bare NiAl(110), ordered monolayer of the sulfonic acid C18H38O3S (R-SO3H → RSO3* + ½ H2, R = octadecyl), 3.46 molecules per nm², 2 per cell by rev-vdW-DF2 (remark: this kind of calculation missed its lab check; such changes were mostly too negative) -> change in work function on coating -0.66 eV
amorphous 3:1:2 indium-gallium-zinc oxide, O atom (neighbours Ga at 1.87 Å (which has 4 O), Ga at 1.88 Å (4 O), Ga at 1.89 Å (4 O)), no defects, quench #7, broadening = 1 eV, energy calibrated to expt. ZnO peak by LAK with a full core hole on r2SCAN geometries (remark: such values missed their lab check; a learned potential made the glass) -> onset of the O K-edge absorption (where the cross-section reaches 0.25 Mb) 532.97 eV, centroid of the O K-edge absorption (over 528 to 548 eV) 538.64 eV, peak energy of the O K-edge absorption (1st of 4 peaks) 535.1 eV, peak energy of the O K-edge absorption (2nd of 4 peaks) 538.2 eV, peak energy of the O K-edge absorption (3rd of 4 peaks) 539.8 eV, peak energy of the O K-edge absorption (4th of 4 peaks) 546.6 eV
(101)-oriented alpha-cristobalite SiO2 with 4.9 Q3 Si-OH surface sites per nm², band of the rock of CH3 bonded to C (mixed with the antisymmetric Hf-O stretch of O bonded to C and Hf; the 4th highest in wavenumber of 5 such; one mode per cell) at the reacting site after the step O-H* + Hf(OiPr)4 → O-Hf(OiPr)3* + iPrOH, A_cell = 1.6 nm² by rev-vdW-DF2 (remark: not checked against measurements; the product may have lower forms) -> infrared intensity (per cell, field normal to the surface) 5.0 km/mol
bare Cu(111), C atom (bonded to 3 H and N; one of 2 alike) of intact adsorbed AlH3(NEtMe2), coverage 1.14 per nm² by PBEsol ΔSCF on r2SCAN+rVV10 geometries (remark: its lab check passed, but had no case like this; at best metastable, as a reacted form is lower; the hole is probably overscreened in this small cell; a charge-transfer final state, so the main line may lie higher) -> core-level C 1s binding energy (from the Fermi level, calibrated to one measured line) 286.97 eV